With transition-state theory on PBEsol with r²SCAN+rVV10's prefactor, we obtain for a single Cu adatom on the Ru(0001) surface alloy with 25 at.% Zr in the outermost layer (remark: not checked against measurements; the added element's arrangement is assumed) a hopping rate per path in the easiest direction at 25 °C of 7.1 s⁻¹, a hopping rate per path in the easiest direction at 100 °C of 1600 s⁻¹, a hopping rate per path in the easiest direction at 250 °C of 810000 s⁻¹ and a hopping rate per path in the easiest direction at 400 °C of 2.5e+07 s⁻¹.
Calculations on a single Rh adatom on two layers of pseudomorphic Cu on Rh(111) with transition-state theory on PBEsol (remark: not checked against measurements; the added element's arrangement is assumed; the prefactor is assumed, and may be tenfold off; only a scale, as the barrier is under 3 kT) yield a hopping rate per path in the easiest direction at 250 °C of 9.3e+11 s⁻¹ and a hopping rate per path in the easiest direction at 400 °C of 2.1e+12 s⁻¹.
With transition-state theory on RPBE with r²SCAN+rVV10's prefactor, we obtain for a F adatom on Cu(100) (remark: the same calculation in r2SCAN+rVV10 missed its lab check on barriers) a hopping rate per path in the easiest direction at 25 °C of 6.9e+10 s⁻¹.
With transition-state theory on RPBE, we obtain for a single Cu adatom on one layer of pseudomorphic Cu on Ta(110) (remark: not checked against measurements; the adatom is metastable, as it's lower once it enters or rearranges the surface; the adatom is partly embedded, or the surface buckles under it; the added element's arrangement is assumed; the prefactor is assumed, and may be tenfold off; only a scale, as the barrier is under 3 kT) a hopping rate per path in the easiest direction at 25 °C of 7.6e+11 s⁻¹, a hopping rate per path in the easiest direction at 100 °C of 1.5e+12 s⁻¹, a hopping rate per path in the easiest direction at 250 °C of 3.3e+12 s⁻¹ and a hopping rate per path in the easiest direction at 400 °C of 5.5e+12 s⁻¹.
With transition-state theory on RPBE with r²SCAN+rVV10's prefactor, we obtain for a single Al adatom on Pt(111) (remark: the same calculation in r2SCAN+rVV10 missed its lab check on barriers) a hopping rate per path in the easiest direction at 25 °C of 6.7e+08 s⁻¹, a hopping rate per path in the easiest direction at 100 °C of 4e+09 s⁻¹, a hopping rate per path in the easiest direction at 250 °C of 3.1e+10 s⁻¹ and a hopping rate per path in the easiest direction at 400 °C of 9.5e+10 s⁻¹.
Calculations on an isolated Au adatom on the bare TiN(100) surface with transition-state theory on r²SCAN+rVV10 (remark: this method missed its lab check on barriers; the program warned about an electronic state; only a scale, as the barrier is under 3 kT) yield a hopping rate per path in the easiest direction at 25 °C of 7.9e+10 s⁻¹, a hopping rate per path in the easiest direction at 100 °C of 1.1e+11 s⁻¹, a hopping rate per path in the easiest direction at 250 °C of 1.7e+11 s⁻¹ and a hopping rate per path in the easiest direction at 400 °C of 2.1e+11 s⁻¹.
With transition-state theory on rev-vdW-DF2 with r²SCAN+rVV10's prefactor, we obtain for a single Cu adatom on monolayer MoS2 under 1.5% of biaxial tension (remark: the same calculation in r2SCAN+rVV10 missed its lab check on barriers) a hopping rate per path in the easiest direction at 25 °C of 4.6e+08 s⁻¹, a hopping rate per path in the easiest direction at 100 °C of 2.9e+09 s⁻¹, a hopping rate per path in the easiest direction at 250 °C of 2.4e+10 s⁻¹ and a hopping rate per path in the easiest direction at 400 °C of 7.6e+10 s⁻¹.
Calculations on a single Ru adatom on the W(110) surface alloy with 25 at.% Al in the outermost layer with transition-state theory on PBEsol with r²SCAN+rVV10's prefactor (remark: not checked against measurements; the added element's arrangement is assumed) yield a hopping rate per path in the easiest direction at 25 °C of 2.6e-09 s⁻¹, a hopping rate per path in the easiest direction at 100 °C of 4.1e-05 s⁻¹, a hopping rate per path in the easiest direction at 250 °C of 2.5 s⁻¹ and a hopping rate per path in the easiest direction at 400 °C of 1100 s⁻¹.
With transition-state theory on r²SCAN+rVV10, we obtain for a single W adatom on diamond(111), with one H on each top C atom (remark: this method missed its lab check on barriers; a lower site between the capping atoms may have been missed; the prefactor is assumed, and may be tenfold off; only a scale, as the barrier is under 3 kT) a hopping rate per path in the easiest direction at 25 °C of 5.3e+12 s⁻¹, a hopping rate per path in the easiest direction at 100 °C of 6.9e+12 s⁻¹, a hopping rate per path in the easiest direction at 250 °C of 1e+13 s⁻¹ and a hopping rate per path in the easiest direction at 400 °C of 1.3e+13 s⁻¹.
With transition-state theory on r²SCAN+rVV10 with RPBE's prefactor, we obtain for a single Cu atom adsorbed on the Co(0001) surface at a biaxial tensile strain of 3% (remark: not checked against measurements; only a scale, as the barrier is under 3 kT) a hopping rate per path in the easiest direction at 25 °C of 9.7e+10 s⁻¹, a hopping rate per path in the easiest direction at 100 °C of 1.7e+11 s⁻¹, a hopping rate per path in the easiest direction at 250 °C of 3.3e+11 s⁻¹ and a hopping rate per path in the easiest direction at 400 °C of 4.8e+11 s⁻¹.
With transition-state theory on RPBE with r²SCAN+rVV10's prefactor, we obtain for one copper adatom on a 1×1 commensurate silver overlayer two atomic layers thick on Mo(110) (remark: not checked against measurements; probably depends on the cell's size; the added element's arrangement is assumed) a hopping rate per path in the easiest direction at 25 °C of 5.7e+09 s⁻¹, a hopping rate per path in the easiest direction at 100 °C of 2e+10 s⁻¹ and a hopping rate per path in the easiest direction at 250 °C of 8.5e+10 s⁻¹.
Calculations on a single Ir adatom on Ir(111) with Mn in a quarter of its top layer with transition-state theory on RPBE with PBEsol's prefactor (remark: not checked against measurements; the added element's arrangement is assumed) yield a hopping rate per path in the easiest direction at 25 °C of 10000 s⁻¹, a hopping rate per path in the easiest direction at 100 °C of 500000 s⁻¹, a hopping rate per path in the easiest direction at 250 °C of 4.1e+07 s⁻¹ and a hopping rate per path in the easiest direction at 400 °C of 4.7e+08 s⁻¹.